the elementary step CH3OH* + Br* ⟶ CH3O* + HBr* on Br-precovered Mo(321) at 6.3 Br per nm² (periodic surface cell of 1.11 square nanometres) was studied in optB88-vdW//rev-vdW-DF2 (remark: the same calculation in rev-vdW-DF2 missed its lab check on clean surfaces' barriers), where its energy barrier measured from the isolated adsorbed reactants equals 0.74 eV and its transition-state energy relative to the separately adsorbed products equals 0.12 eV.

the reaction RuO(OH)* + H* → RuO* + H2O* on Al/Ru-terminated RuAl(110) was studied in r2SCAN+rVV10//rev-vdW-DF2 (remark: the same calculation in rev-vdW-DF2 missed its lab check; the saddle is only one stage's, and another may be higher; DFT didn't follow the whole path; the slab's lower magnetic state isn't used), where its energy barrier measured from the isolated adsorbed reactants equals 1.91 eV.

the CHCCHCHCHCCH + O → CHCCHCHCHCC + OH reaction with all species adsorbed on Rh(100) was studied in RPBE//rev-vdW-DF2, where its energy barrier measured from the isolated adsorbed reactants equals 1.36 eV.

Within optB88-vdW//rev-vdW-DF2, the elementary step HCOOH* + F* ⟶ HCOO* + HF* on F-precovered Ir(211) at 12.8 F per nm² (periodic surface cell of 1.09 square nanometres) (remark: the same calculation in rev-vdW-DF2 missed its lab check on clean surfaces' barriers; the layer rearranges into a higher form than its reference, and a lower one may exist) is found to have an energy barrier measured from the isolated adsorbed reactants of 1.04 eV.

Within RPBE//rev-vdW-DF2, the CCHCH2O + O → CCHCHO + OH reaction with all species adsorbed on Pt(111) is found to have an energy barrier measured from the isolated adsorbed reactants of 1.17 eV.

the reaction RhCl3* + H* → RhCl2* + HCl* on Si-terminated MnP-type RhSi(011) (axes b < a < c) precovered with 15.2 H per nm² (periodic surface cell of 1.58 square nanometres) was studied in rev-vdW-DF2 (remark: this method missed its lab check on clean surfaces' barriers; an adsorbed state may be short-lived; the barrier may be too low, as DFT didn't follow the whole path; a lower path may have been missed), where its energy barrier measured from the isolated adsorbed reactants equals 1.22 eV.

the reaction Ru(acac)2(CO)2* + O* → Ru(CH3C(O)CHC(CH2)O)(acac)(CO)2* + OH* on Ru(10-11) (acac: acetylacetonate) was studied in rev-vdW-DF2 (remark: this method missed its lab check), where its energy barrier measured from the isolated adsorbed reactants equals 1.19 eV.

the reaction Hf(MeCp)(NH)* + H* → Hf(NH)* + MeCpH* on Hf/N-terminated HfN(100) (MeCpH: 1-methylcyclopentadiene) was studied in optB88-vdW//rev-vdW-DF2 (remark: the same calculation in rev-vdW-DF2 missed its lab check; the saddle is only one stage's, and another may be higher; a lower path, on which other bonds change too, may exist; DFT didn't follow the whole path), where its energy barrier measured from the isolated adsorbed reactants equals 2.21 eV.

HfBr2_ad + H_ad → HfBr_ad + HBr_ad on HfSi(210) (Si-terminated, b < c < a) was studied in r2SCAN+rVV10//rev-vdW-DF2 (remark: the same calculation in rev-vdW-DF2 missed its lab check; the saddle is mainly another motion than the bond's breaking), where its energy barrier measured from the isolated adsorbed reactants equals 2.92 eV.

Within rev-vdW-DF2, the reaction H2O* + O* → 2 OH* on Si/Ti-terminated C54-TiSi2(131) (axes a < b < c) (remark: this method missed its lab check) is found to have an energy barrier measured from the isolated adsorbed reactants of 0.48 eV.

the reaction CNC(CH3)NC* + O* → CNC(CH2)NC* + OH* on Ni(111) was studied in optB88-vdW//rev-vdW-DF2 (remark: the same calculation in rev-vdW-DF2 missed its lab check), where its energy barrier measured from the isolated adsorbed reactants equals 1.40 eV.

the reaction Co(tmeda)Cl2* + H* → Co(tmeda)Cl* + HCl* on Co/Si-terminated CoSi2(110) (tmeda: tetramethylethylenediamine) was studied in r2SCAN+rVV10//rev-vdW-DF2 (remark: the same calculation in rev-vdW-DF2 missed its lab check; the path's real top is probably higher; probably too high; only an estimate, as no saddle converged), where its energy barrier measured from the isolated adsorbed reactants equals 0.78 eV.